First-principles data

formula & symmetry & case & measured & theory & remark & result \\
\hline
Li2MgSi2O6 & R-3 & - & - & MACE-MPA-0 (machine-learned potential) & - & mean atomic volume 10.7 Å3/atom \\
tungsten disulfide & - & sheet, in-plane ε$_{xx}$ = ε$_{yy}$ = +2% & - & r²SCAN & - & EA 4.35 eV \\
Mg3ZnS4 & P4/mmm & at 6 GPa & - & GGA-PBEsol & - & crystallographic density D$_{x}$ 3.474 g/cm3; nearest-neighbor distance averaged over all atoms 2.494 Å; minimum pair distance r$_{min}$ around Zn sites 2.477 Å \\
high quartz (silica) & - & -1.2% biaxial strain parallel to (0001) & unstrained SiO2 (α-quartz, P3121): band gap 8.9 eV & GGA-PBEsol & - & calculated electronic band gap 5.72 eV \\
ZrCo6Ge3Si3 & P-6m2 & at 6 GPa & - & r²SCAN & - & mean atomic volume 12.0 Å3/atom \\
FeCoNi2 & F-43m & - & - & r²SCAN & - & mean atomic volume 11.0 Å3/atom \\
TaNb & P4/nmm, no. 129 & -2% biaxial strain parallel to (001) & - & GGA-PBEsol & - & N(E) within ~0.2 eV of E$_{F}$ 1.425 states/eV per atom \\
Mg$_{7}$La & P4/mmm, no. 123 & +1% biaxial strain parallel to (001) & - & SevenNet-l3i5 (machine-learned potential) & - & mean atomic volume 25.5 Å3/atom \\
SrPbRu$_{2}$O$_{6}$ & I-42m, no. 121 & +2.4% biaxial strain in (100), no Poisson relaxation & - & GGA-PBE & - & total magnetic moment per atom 0.38 Bohr magnetons per atom \\
Al2LuYO6 & R3, rhombohedral & - & - & MACE-MPA-0 (machine-learned potential) & - & C$_{44}$ 97.86 GPa; ν$_{VRH}$ 0.232; longitudinal wave velocity of the polycrystalline aggregate 6.310 km s⁻¹; polycrystalline transverse sound velocity 3.728 km s⁻¹; Debye temperature from elastic constants 566.0 K \\
cubic thoria & - & +1% biaxial strain parallel to (001) & - & GGA-PBEsol & doubtful & direction-averaged hole mass m$_{h}$ (harmonic mean) 1.216 m0 \\
β-silicon carbide & - & -3% biaxial strain parallel to (111) & unstrained SiC (β (cubic, diamond-type), F-43m): band gap 2.2 eV & PBE0@PBE & - & calculated electronic band gap 2.70 eV \\